DFT results

## RuW3 (No. 225)
GGA-PBEsol results
remark: without LO-TO splitting
highest zone-center phonon: 188 cm⁻¹

## Cu3Sc (No. 225)
HSE results
theoretical band gap: 0.0 eV

## AgAlSc (No. 38)
r²SCAN results
remark: doubtful: the cell's symmetry or starting geometry may have kept it from a lower structure
density of states within about 0.4 eV of the Fermi level: 0.638 states/eV per atom
highest zone-centre vibration of the computed cell: 310.0 cm⁻¹

## ordered Ga0.8Al0.2Sb (No. 82)
LDA results
remark: doubtful: the gap is so narrow that the bands may be crossed or inverted
theoretical band gap: 0.1 eV
experiment: Ga0.8Al0.2Sb (alloy, F-43m): band gap = 0.94 eV (300 K, cast ingot, p-type 8.6e17 to 2.8e18 cm-3, optical)

## RbCdIrBr5Cl (P1)
GGA-PBEsol results
remark: doubtful
electron effective mass: 2.22 electron masses

## CuHf3 (No. 123)
optPBE-vdW results
density of states within about 0.2 eV of the Fermi level: 0.856 states/eV per atom
mean Fermi velocity: 2.691 10⁵ m/s

## MgAl2O4 spinel (Fd-3m), +1.6% uniaxial strain along [110], other dimensions held
mTASK results
theoretical smallest direct gap: 8.115 eV

## CaHMgP (No. 166), (11-20) plane strained biaxially by -1%
GGA-PBEsol results
volume: 18 Å³ per atom